## titanium germanide (TiGe) (space group Fm-3m)
PBE results
ΔHf: -0.47 eV/atom

## BaSrRu2O6 (space group Pmma), Pmma order with 67% unlike pairs
MACE-MPA-0 (machine-learned potential) results
ΔHf: -1.88 eV/atom

## Mg3NiGe2O8 (space group P-3m1)
PBE+U results
ΔHf: -2.40 eV/atom

## Pb4C3Ge (space group P3m1)
r2SCAN results
remark: doubtful: it includes the strain energy of another functional's geometry
ΔHf: 1.19 eV/atom

## NdV2Fe10 intermetallic (space group Immm)
PBE results
ΔHf: -0.03 eV/atom

## W2NbCN2 (space group Pm)
MACE-MPA-0 (machine-learned potential) results
ΔHf: -0.30 eV/atom

## ordered Cs0.5Rb0.5MgBr3 (space group P-6m2)
LDA results
ΔHf: -1.94 eV/atom

## ordered ZnGe0.5Si0.5N2 (space group P2_1)
PET-OMat-S (machine-learned potential) results
ΔHf: -0.54 eV/atom

## scandium lithium fluoride (ScLiF4) (space group R-3m)
PBE results
ΔHf: -3.49 eV/atom

## GeSi3C3Sn (space group P3m1)
PET-OMat-S (machine-learned potential) results
remark: doubtful: it includes the strain energy of another functional's geometry
ΔHf: 0.01 eV/atom

## ordered CdSe0.5Te0.5 (space group P3m1)
PBEsol results
ΔHf: -0.45 eV/atom

## Sr2CrReO6 (space group Fm-3m)
revTPSS results
remark: doubtful: it includes the strain energy of another functional's geometry
ΔHf: -2.30 eV/atom